We ran transition-state theory on rev-vdW-DF2//r²SCAN+rVV10 on the reaction HfCp2Me2 → C12H15Hf* + H* (by C-H scission; HfCp2Me2 = bis(cyclopentadienyl)dimethylhafnium) at a full inhibitor layer of trimethoxy(propyl)silane (bound by Si(nPr)(OMe)3 → SiC6H15O3* + ½ H2; 1.9 per nm²), less one molecule per cell, on bare Ru(0001) slab (1.57 nm² surface unit cell, gas-phase pressure of 10 Pa) (remark: not checked against measurements; assumes that the H is carried off; with estimated vibrations) and found that its log10 of the site-normalized net reaction rate in s⁻¹ at 150 °C, with competing channels neglected is 4.1, its log10 of the site-normalized net reaction rate in s⁻¹ at 250 °C, with competing channels neglected is 4.1 and its log10 of the site-normalized net reaction rate in s⁻¹ at 350 °C, with competing channels neglected is 4.0.
When (1,3-cyclohexadiene)(p-cymene)ruthenium adsorbed on a full inhibitor layer of butanethiol (bound by BuSH → C4H9S* + ½ H2; 5.6 per nm²) on bare TiN(100) (1.78 nm² cell) is calculated with rev-vdW-DF2//r²SCAN+rVV10 (remark: not checked against measurements; its electronic state is in doubt; the reference layer relaxed to a lower form), the E_ads of the molecule (negative = bound) is -0.49 eV.
We ran HSE06-D3(BJ)//r²SCAN+rVV10 on the reaction O-H* + GaMe3 → O-GaMe2* + CH4 (GaMe3 = trimethylgallium) at a full inhibitor layer of (dimethylamino)trimethylsilane (bound by SiMe3(NMe2) + H* → SiC3H9* + C2H7N; 2.8 per nm²) on amorphous SiO2 film surface with an areal OH density of 4.1/nm² (lateral cell area: 1.45 nm²) (remark: not checked against measurements; one patch of a glass that a learned potential made; the slab has a lower form) and found that its transition-state energy relative to the separated reactants is 1.16 eV, its activation energy from the adsorbed state is 1.70 eV, its ETS(inhibited) − ETS(uninhibited), each at its best site is 1.54 eV, its reaction energy from the separated reactants to the adsorbed products is -0.52 eV and its E(separated products) − E(separated reactants) is -0.91 eV.
When the reaction C2H6Si* → CH3* + CH3Si* at a full inhibitor layer of dichlorodimethylsilane (bound by SiMe2Cl2 → SiC2H6* + 2 Cl*; 2.0 per nm²) on bare W(110) slab (lateral cell area: 1.48 nm²) is calculated with optB88-vdW//r²SCAN+rVV10 (remark: r2SCAN+rVV10 missed its lab check on layers' densities and losses; other bonds change too), the Ea is 0.36 eV.